| formula | space group | system | theory | remark | result |
|---|---|---|---|---|---|
| non-crystalline In-Zn oxide of metal composition In:Zn = 1:3 | - | O atom (of a hydroxyl; neighbours Zn at 1.97 Å (which has 4 O), Zn at 1.99 Å (5 O), Zn at 2.02 Å (3 O); H at 1.014 Å; 1.01 Å from the defect) at interstitial H (charge -1; as a hydroxyl; nearest metals Zn at 2.2 Å, Zn at 2.3 Å, Zn at 2.4 Å, Zn at 2.6 Å and In at 2.8 Å) | r2SCAN ΔSCF | a learned potential made the glass; it may ionize in a larger cell; metals trap two of the electrons, and in HSE06 such forms are almost never as stable as charge +1; without the cell's charged background, about 0.2 eV higher per unit of positive charge | O 1s BE shift vs. mean O BE of the defect-free film 0.74 eV |
| gas-phase electron-impact dissociative ionization PdH + e⁻ → Pd⁺ + H + 2e⁻ | - | - | r2SCAN-D4//ωB97X-D3(BJ) | not checked against measurements; includes a large, rough spin-orbit shift | 0 K thermochemical threshold energy 10.96 eV |
| reaction in which H2O2 oxidizes the Si-Si bond of the silicon model cluster Si(SiH3)F2-SiH3 in water | - | 3 further explicit waters, etchant at 1 mol/L, multistep oxidation | ωB97M-V/SMD//B3LYP-D4 | this method missed its lab check | ΔG‡ at 25 °C (maximum rise in G from the reactants or any prior minimum) 64.1 kJ/mol; log10(k_Eyring/s⁻¹) per bond at 25 °C with 1 mol/L etchant 1.6; log10 k_Eyring (second order, per bond, k in L mol⁻¹ s⁻¹, dilute limit, 25 °C) 1.6 |
| m-HfO2 | - | Mg-Si pair (Mg_{Hf}–Si_{Hf}), charge -2, C1 symmetry, local vibrational mode: the 2nd highest of 2, mainly a stretch of O-Si | r2SCAN meta-GGA | its lab check passed, but had no case like this; may lie within the host's longitudinal optical band | isotopic shift Δν in the harmonic approximation (³⁰Si relative to ²⁸Si at the Si atom of the defect) -4.4 cm-1; Δω_harm (¹⁶O → ¹⁸O at an O site 1.65 Å from the defect Si) -25.4 cm-1 |
| Hg3NbF6 | P-31m | - | r2SCAN meta-GGA | without dispersion, so weakly bound layers or chains may lie too far apart | lattice parameter a 5.111 Å; unit cell dimension c 7.505 Å |
| an isolated pair of neutral Li atoms | - | lowest electronic state found, relative to the separate atoms | scalar-relativistic Hartree-Fock | not checked against measurements | interatomic potential at 0.05 Å 2026.2 eV; interatomic potential at 0.07 Å 1319.4 eV; interatomic potential at 0.1 Å 814.0 eV; interatomic potential at 0.125 Å 592.8 eV; interatomic potential at 0.15 Å 454.2 eV; interatomic potential at 0.2 Å 293.7 eV |
| reaction WH2F(g) + e⁻ → WH2⁻(g) + F(g) | - | - | CCSD(T)//ωB97X-D3(BJ) | not checked against measurements | 0 K thermochemical threshold energy 4.99 eV |
| gas-phase reaction Sr(dmae)2 → Sr(dmae) + dmae | - | dmae: 2-dimethylaminoethoxo | a collision-limit estimate on ωB97M-V//PBE0-D3(BJ) | not checked against measurements | log10 of an upper bound on the high-pressure rate constant in s⁻¹ at 200 °C -27.7; log10 of an upper bound on the high-pressure rate constant in s⁻¹ at 300 °C -19.2; log10 of an upper bound on the high-pressure rate constant in s⁻¹ at 400 °C -13.3 |
| CsCl-type RuAl(110) / 4 atomic planes of Mo2N (fcc metal with ordered N in half of its octahedral holes)(001) / CsCl-type RuAl(110) junction | - | listed from the bottom up, matched at 7:5:7 surface cells, strained by up to 1.2%, each crystal's close-packed rows turned from the last one's by 9° then 9° | LAK + Landauer transport | the same calculation in r2SCAN missed its lab check on sharp joins of pure metals; an idealized interface | ASR (area-specific resistance) 4.04 fΩ m²; R̄ 84.5 %; Landauer conductance per unit area 0.2092 ×10¹⁵ S/m² |
| gaseous MnI(CO)2⁻ | - | quartet, anion of: dicarbonyliodomanganese | ωB97X-D3(BJ) | - | zero-point vibrational energy 0.409 eV; lowest harmonic vibrational wavenumber 57 cm-1; max. harmonic vib. freq. 1994 cm-1 |
| La2InGe2 | P4/mbm | r2SCAN structure | HSE06 + Boltzmann transport with a constant mean free path | the same calculation in r2SCAN missed its lab check; the mean Hall coefficient's sign depends on the scattering that is assumed; so anisotropic that a polycrystal's value can lie far from the mean | ordinary Hall coefficient for B ∥ a and ωcτ ≪ 1 at 295 K (RH < 0 for electrons) -0.892 ×10⁻¹⁰ m³/C; ordinary Hall coefficient R0 in the low-field limit (T = 295 K, H ∥ c, negative for electrons) 5.37 ×10⁻¹⁰ m³/C; 295 K ordinary Hall coeff. (low field, avg. over directions, − for electrons, + for holes) 1.20 ×10⁻¹⁰ m³/C |
| ZrCp(NMe2)3 adsorbed on bare monoclinic ZrO2(-111) | - | coverage 0.75 per nm², intact | ωB97M-V//r2SCAN+rVV10 | not checked against measurements | adsorption energy (negative if bound) -3.06 eV |
| zircon-type ZrSiO4 | - | Si monovacancy (V_{Si}), charge -3, spin 1/2, about Cs symmetry, nucleus: Zr with 8 O at 2.06 to 2.27 Å, 2.06 Å from the atom with the most spin | r2SCAN on HSE06 geometries | this charge is never the stable one; the sign means little, as η is near 1 | ⁹¹Zr quadrupole coupling constant CQ 27.1 MHz |
| the reaction RuO4* → RuO3* + O* on Al-terminated RuAl(100) precovered with 16.7 O per nm² | - | 1.07 nm² cell | rev-vdW-DF2 | the layer has a lower arrangement that the search missed; the surface itself rearranges; the layer rearranges into a lower form than its reference; a reactant or product has no intact minimum | transition-state Ru–O bond length for the bond being broken 2.51 Å; modulus of the imaginary harmonic frequency of the transition structure on a rigid slab 126 cm-1; transition-state net Bader charge of the adsorbate -2.41 e |
| adsorbed MoO2I2 on Mo(110) | - | - | r2SCAN+rVV10//rev-vdW-DF2 | the same calculation in rev-vdW-DF2 missed its lab check | adsorption energy E_ads (negative = bound) -7.00 eV; energy of formation from Mo(s), HI(g), H2O(g) and H2(g) -7.41 eV |
| porous OSG (SiCOH) network of composition Si27C18O45H54 with three Si atoms for every two methyl groups | - | reaction Si-O + HF → Si-F + H-O of one molecule with one Si-O bond, mean over 3 typical bonds | r2SCAN on r2SCAN+rVV10 geometries | barely checked against measurements; the glass is a bond-switching model; probably about 0.2 eV too low, to judge by coupled cluster on molecules | relative TS energy ΔETS (w.r.t. the gas-phase reactant and guest-free glass) 1.02 eV; ΔE‡ relative to the molecule's lowest minimum beside the bond 1.39 eV |
| tetragonal (P42/nmc) Hf0.5Zr0.5O2 with Ca on 3.12% of the cation sites and compensating vacancies on 1.56% of the O sites | - | clamped to the polar phase's (001) plane at -1% biaxial strain, in its own lowest orientation, one quasi-random Zr16Hf15CaO63 cell | DFT (PBEsol) | the same calculation in r2SCAN+rVV10 missed its lab check | film energy relative to the polar orthorhombic phase (Pca2_1) film 34.5 meV per formula unit |
| CH3N(CH)CHCHN(CH2)CH2 adsorbed on Ni-terminated δ-Ni2Si(100) (axes b < a < c) | - | - | rev-vdW-DF2 | this method missed its lab check | E_f [CH4(g)/NH3(g)/H2(g) reference] 6.66 eV |
| reactant complex of the gas-phase protolysis Co(tmeda)Cl2 + CH3OH → Co(tmeda)(CH3O)Cl + HCl | - | quartet; tmeda: tetramethylethylenediamine | ωB97X-D3(BJ) | - | cobalt–chlorine distance for the bond that the reaction cleaves 2.28 Å; bond order (Mayer) of the Co–Cl bond broken on going from reactants to products 0.74; hydrogen–oxygen distance for the bond that the reaction cleaves 0.97 Å; bond order (Mayer) of the H–O bond broken on going from reactants to products 0.91; d(Co–O) for the bond formed by the reaction 2.35 Å; bond order (Mayer) of the Co–O bond formed on going from reactants to products 0.21 |
| amorphous oxide with a metal composition of In:Ga:Zn = 2:3:1 | - | Ga atom (bonded to 4 O; to 5 O without the defect; 2.25 Å from the defect) at an O vacancy (charge 0; the missing O was bonded to 1 In and 3 Ga; nearest metals In at 1.8 Å, Ga at 2.0 Å, Ga at 2.3 Å, Ga at 2.3 Å and Zn at 3.5 Å) | LAK on r2SCAN geometries | such values missed their lab check; a learned potential made the glass | ⁷¹Ga QCC (C_Q) -14.3 MHz |
| quartz (SiO2) | P3221 | P-S pair (P_{Si}–S_{O}), charge -1, atom: Si with 3 O at 1.63 to 1.64 Å and 1 S at 2.01 Å, 1.9 Å from the defect | r2SCAN meta-GGA | - | ground-state partial charge on silicon from Bader analysis 3.08 e; shift in the QTAIM atomic charge of Si from its value in the defect-free crystal -0.15 e |
| acid attack by aqueous H3O⁺ on the silicon nitride model cluster Si(NH2)3-N(SiH3)2 with hydrolysis of its Si–N bond | - | 3 further explicit waters, etchant at 1 mol/L, associative path | ωB97M-V/SMD//B3LYP-D4 | this method missed its lab check; probably overstates the barrier, as another protonated group would leave first; ωB97M-V's Si-N barriers are far below those from measured etch rates | ΔG‡ at 25 °C (maximum rise in G from the reactants or any prior minimum) 80.1 kJ/mol; log10(k_Eyring/s⁻¹) per bond at 25 °C with 1 mol/L etchant -1.2 |
| non-crystalline In-Zn oxide of metal composition In:Zn = 1:5 | - | O atom (bonded to 1 In and 3 Zn; 3.86 Å from the defect) at interstitial H (charge -1; as H on metal; nearest metals Zn at 1.7 Å, Zn at 1.9 Å, Zn at 2.3 Å, Zn at 2.6 Å and Zn at 3.1 Å) | r2SCAN meta-GGA | such values missed their lab check; a learned potential made the glass; usually not the lowest form at this charge | ¹⁷O quadrupole coupling C_Q (eQV_zz/h) -2.15 MHz; quadrupolar asymmetry parameter ηQ 0.71 |
| alpha-Ge | - | Cl substitutional (Cl_{Ge}), with the pure elements as reservoirs | HSE06 hybrid DFT | an unsure finite-size correction; not converged with the cell's size; not checked against measurements | ΔEf(q = -1) with the Fermi energy at the VBM 2.93 eV |
| the reaction Cu(C2H5)* → Cu(C2H4)* + H* on Cu(111) | - | - | optB88-vdW//rev-vdW-DF2 | the same calculation in rev-vdW-DF2 missed its lab check; the barrier may be too low, as DFT didn't follow the whole path | forward activation barrier from the adsorbed reactant 0.89 eV |
| bare W(110) surface | - | ordered monolayer of the alkyne C8H6 (R-C≡CH → RCC* + ½ H2, R = phenyl), 4.72 molecules per nm², 2 per cell | optB88-vdW on rev-vdW-DF2 geometries | not checked against measurements | average reaction energy per adsorbate (uncoated surface and gas as reference, negative = favourable) -3.88 eV |
| bare NiAl(110) | - | C atom (bonded to 3 H and C; one of 3 alike) of intact adsorbed AlEt3, coverage 1.08 per nm² | r2SCAN ΔSCF on r2SCAN+rVV10 geometries | not checked against measurements | initial-state part of the C 1s shift (relative to C bonded to 3 H and C in gaseous AlEt3, after adding the adsorbate-free surface's work function) 0.46 eV |
| gaseous NiHI | - | name: hydridoiodonickel | B2GP-PLYP-D3(BJ)//ωB97X-D3(BJ) | the singlet is spin-contaminated, so the true gap may differ much | electronic energy difference (singlet minus triplet) 0.66 eV |
| La2Ir7 | R-3m | r2SCAN structure | HSE06 hybrid DFT | - | G/A (ballistic) across (0001) 0.324 ×10¹⁵ S/m²; G/A (ballistic) across (10-10) 0.493 ×10¹⁵ S/m²; G/A (ballistic) across (11-20) 0.504 ×10¹⁵ S/m²; G/A (ballistic) across (10-11) 0.492 ×10¹⁵ S/m² |
| Si–Cl bond-breaking reaction of SiCl3-Cl with water in the aqueous phase | - | 3 further explicit waters, in pure water, associative path | ωB97M-V/SMD//B3LYP-D4 | this method missed its lab check | product complex (PC) electronic energy relative to infinitely separated reactants -75.3 kJ/mol |
| otherwise H-covered Si(001)-2×1 with unrebonded SB steps | - | reaction SiH4(g) → SiH3* + H* (dissociative adsorption) at two neighbouring atoms of a step's edge (bare Si and bare Si), 4.73 nm² cell | transition-state theory on rev-vdW-DF2//r2SCAN+rVV10 | r2SCAN+rVV10 missed its lab check on barriers; a spin crossing wasn't calculated | decadic logarithm of the rate per available site in 1/s, from the gas phase over the barrier, at 1 Torr and 400 °C 4.0; decadic logarithm of the rate per available site in 1/s, from the gas phase over the barrier, at 1 Torr and 600 °C 3.7; decadic logarithm of the rate per available site in 1/s, from the gas phase over the barrier, at 1 Torr and 800 °C 3.6; decadic logarithm of the rate per available site in 1/s, from the gas phase over the barrier, at 1 Torr and 1000 °C 3.6 |
| monoclinic Ga2O3 | - | Cl-Li pair (Cl_{O}–Li_{Ga}), in its lowest form at each charge | HSE06 hybrid DFT | not checked against measurements | lowest of the three principal elastic dipole components, charge -1, Fermi level pinned to the VBM (positive = lattice dilation) 7.2 eV; intermediate principal component of the defect elastic dipole in charge state -1, Fermi energy at the valence-band maximum, positive for a defect that expands the host 9.8 eV; highest principal component of the elastic dipole tensor, P_max (charge state -1, Fermi level at the valence band maximum, positive for expansion of the host) 10.8 eV |